DFT results

| Formula | Symmetry | System | Functional | Remark | Result |
|---|---|---|---|---|---|
| rocksalt magnesium monoxide | - | Ga–H defect pair (Ga(Mg)–H(i)), ground-state configuration in each charge state | HSE06 | it may have changed its form; not checked against measurements | formation energy relative to the unstrained crystal at +2% biaxial strain in the (001) plane, most stable orientation, defect charge 0 -404 meV |
| cubic boron monoarsenide | #216 | Mn incorporated on the B sublattice (Mn(B)), ground-state configuration in each charge state | HSE06 | a charge isn't stable at this strain; not checked against measurements | change in defect formation energy at +2% biaxial strain in the (001) plane, most favorable orientation, charge state +1, Fermi level at the VBM -373 meV; strain-induced shift in formation energy for the lowest-energy defect orientation, uniaxial stress along [110], -1% strain, q = +1, EF = E_VBM 144 meV |